{"compound": "O2 Zr5", "space_group": "C2/c", "method": "r2SCAN", "bulk modulus [GPa]": 151}
{"compound": "F4 S3 Zn5", "space_group": "P-4m2", "method": "r2SCAN+rVV10", "bulk modulus [GPa]": 85}